formula & space group & functional & resistivity times mean free path along worst axis [×10⁻¹⁶ Ω m²] \\
\hline
Pd4 Sc3 Zr1 & R-3m & r2SCAN & 11.7 \\